First-principles data

| compound | space group | system | functional | remark | highest optical phonon frequency at Γ [cm⁻¹] |
|---|---|---|---|---|---|
| rhombohedral Al2PAs | R3m, rhombohedral | ε_[0001] = -1.5%, uniaxial | GGA-PBE | without LO-TO splitting | 418 |
| sulvanite-type Cu3TaSe4 | P-43m, cubic | ε_[111] = +2.4%, uniaxial | GGA-PBEsol | without LO-TO splitting | 279 |
| rhombohedral LiBiBr4 | R-3m, rhombohedral | - | PET-MAD-S 1.6+D3(BJ) (machine-learned potential) | without LO-TO splitting | 228 |
| orthorhombic TiSi | Cmmm, orthorhombic | - | LDA | without LO-TO splitting | 370 |